Computed values

Task: estimate the G0W0@ωB97X-D3(BJ)//ωB97X-D3(BJ) result for gaseous Ru(EtCp)Et(CO)2 (name: dicarbonyl(ethyl)(ethylcyclopentadienyl)ruthenium) (remark: not checked against measurements).
Answer: binding energy of occupied level 25 (counted from the highest, with levels of like energy grouped) 22.9 eV, binding energy of occupied level 26 (counted from the highest, with levels of like energy grouped) 23.2 eV, binding energy of occupied level 27 (counted from the highest, with levels of like energy grouped) 25.0 eV, binding energy of occupied level 28 (counted from the highest, with levels of like energy grouped) 27.4 eV and binding energy of occupied level 29 (counted from the highest, with levels of like energy grouped) 34.0 eV

Task: estimate the HSE06 on r²SCAN geometries result for crystalline AlP (F-43m) containing 6.25 Se_P impurities per hundred P sites (1.5×10²¹ cm⁻³) (neutral dopants in a periodic supercell, undoped r2SCAN lattice parameters, without SOC) (remark: this method missed its lab check).
Answer: optical effective mass (undoped host with as many electrons in rigid bands) 0.444 m_e and unscreened plasma energy (undoped host with as many electrons in rigid bands) 2.17 eV

Q: What does PBE0-D3(BJ)/SMD//B3LYP-D4 give for the Si-Si bond oxidation of SiF₃-Si(GeH₃)₃ (SiGe cluster model) by peracetic acid in aqueous solution (3 extra explicit H2O, [etchant] = 1 M, multistep oxidation pathway) (remark: this method missed its lab check)?
A: The Gibbs energy of the reactant complex relative to the separated reactants (25 °C) is 33.9 kJ/mol, the Gibbs energy of the first transition state relative to the separated reactants (Si-O forms and H transfer, 25 °C) is 41.8 kJ/mol, the Gibbs energy of the intermediate relative to the separated reactants (adduct, 25 °C) is 31.1 kJ/mol, the Gibbs energy of the second transition state relative to the separated reactants (Si-O forms, Si-Si breaks, O-O breaks and H transfer, 25 °C) is 39.7 kJ/mol and the Gibbs energy of the product complex relative to the separated reactants (25 °C) is -466.9 kJ/mol.

Task: estimate the harmonic transition-state theory on optB88-vdW//rev-vdW-DF2 result for the NbBr₄–Br bond-breaking step NbBr₅* → NbBr₄* + Br* on Si-terminated NbSi₂(101̄2) with 6.5 CH₃ nm⁻² preadsorbed (1.53 nm² surface supercell) (remark: the same calculation in rev-vdW-DF2 missed its lab check on clean surfaces' barriers; the surface itself rearranges; includes a transfer of charge that depends on the cell, and is probably overstated; it may split as it lands; the barrier may be far too high, as the path may not begin at the reactant's lowest pose; the layer rearranges into a higher form than its reference, and a lower one may exist; may include a further rebuilding of the surface; only an estimate, as no saddle converged; may be too fast, as any rise to the separated fragments isn't counted).
Answer: log10 of the forward rate constant in s⁻¹ (200 °C) -2.4, log10 of the forward rate constant in s⁻¹ (300 °C) -0.2 and log10 of the forward rate constant in s⁻¹ (400 °C) 1.3

Task: estimate the PBEsol on HSE06 geometries result for substitutional germanium on the zirconium site adjacent to substitutional lanthanum on the zirconium site (Ge_Zr–La_Zr) in m-zirconia (charge 0, spin 1/2, about C1 symmetry, nucleus: O with 3 Zr at 2.06 to 2.14 Å, 2.7 Å from the atom with the most spin) (remark: a lower, rearranged state exists).
Answer: isotropic ¹⁷O hyperfine coupling a -3.58 MHz, axial ¹⁷O hyperfine coupling b (A∥ = a + 2b) -5.02 MHz, quadrupole coupling eQVzz/h of ¹⁷O -0.37 MHz and net spin on the atom (in its Voronoi cell) 0.031 electrons

Task: estimate the r2SCAN meta-GGA result for an O atom (bonded to 1 In and 2 Ga; 2.96 Å from the defect) at an O vacancy with one H 2.5 Å away (charge -1; as H on metal; the missing O was bonded to 3 In; the metals nearest to the vacant site are In at 1.6 Å, In at 1.9 Å, In at 2.2 Å, Ga at 3.2 Å and In at 3.5 Å) in amorphous indium-gallium oxide (1:1 In:Ga) (remark: such values missed their lab check; a learned potential made the glass; metals trap two of the electrons, and in HSE06 such forms are almost never as stable as charge +1).
Answer: quadrupole coupling C_Q of ¹⁷O 4.95 MHz and field-gradient asymmetry η 0.24

Task: estimate the DFT-LDA result for polar orthorhombic (Pca21) Hf0.5Zr0.5O2 with uncompensated vacancies on 1.56% of the O sites ((111) film at 0% biaxial strain, one quasi-random Hf16Zr16O63 cell, lowest unconstrained path found for polarization reversal in 32 formula units) (remark: not checked against measurements; a path that begins at a vacancy wasn't tried).
Answer: switching barrier 52.9 meV per formula unit

Q: What does r²SCAN+rVV10 give for H-terminated Ge(111) (one H per top Ge atom) with 7.2 H per nm² replaced by Cl (surface unit cell of 1.25 nm²) (remark: from a provisional projection)?
A: The mean ICOHP of the intact back bonds to Ge before the modification (surface Ge bonded to 1 Cl of the added atoms) is -5.29 eV and the mean ICOHP of the intact back bonds to Ge after the modification (surface Ge bonded to 1 Cl of the added atoms) is -5.29 eV.

Q: What does LAK on r²SCAN geometries give for an O atom (bonded to 2 In and 1 Zn; 3.45 Å from the defect) at an O vacancy with one H 4.0 Å away (charge -1; as H on metal; the missing O was bonded to 2 In and 2 Zn; the metals nearest to the vacant site are In at 1.3 Å, In at 1.7 Å, In at 2.8 Å, Zn at 3.8 Å and Ga at 3.8 Å) in amorphous In-Ga-Zn-O (In:Ga:Zn = 3:1:2) (remark: such values missed their lab check; a learned potential made the glass; metals trap two of the electrons, and in HSE06 such forms are almost never as stable as charge +1)?
A: The quadrupole coupling C_Q of ¹⁷O is 2.49 MHz.

Task: estimate the ωB97M-V/SMD//B3LYP-D4 result for the aqueous cleavage of the Si-O bond of Si(CF3)(OH)2-OSiH3 (a cluster model of a low-k film or a silane's monolayer) by acid hydrolysis with H3O⁺ (3 further explicit waters, etchant at 1 mol/L, an alternative to the lowest path found, associative path) (remark: this method missed its lab check; probably too high, as the hydronium must stay beside the bond).
Answer: Gibbs energy barrier at 25 °C (largest rise from the reactants or any minimum reached first) 83.0 kJ/mol

Q: What does rev-vdW-DF2 give for the band of the rock of CH3 bonded to O (6 modes per cell) at the reacting site before the step O-Hf(OMe)3* → O-HfH(OMe)2* + H2C=O (earlier: Hf(OMe)4 monomer binds at O-H and loses OMe as MeOH) on hydroxylated α-cristobalite SiO₂(101) (single silanols, 4.9 OH/nm²) (1.6 nm² supercell) (remark: not checked against measurements)?
A: The infrared intensity (per cell, field normal to the surface) is 5.0 km/mol.

Q: What does GGA-PBEsol give for the band of the antisymmetric Sn-O stretch of O bonded to Mo and three Sn (mixed with the Sn-O stretch of O bonded to Mo and Sn; the lower in wavenumber of 2 such; one mode per cell) at the reacting site after the step MoO2Cl2 → MoO2Cl* + Cl* on bare rutile-type SnO₂(110) (1.3 nm² supercell) (remark: not checked against measurements; the product may have lower forms)?
A: The infrared intensity (per cell, field normal to the surface) is 0.4 km/mol.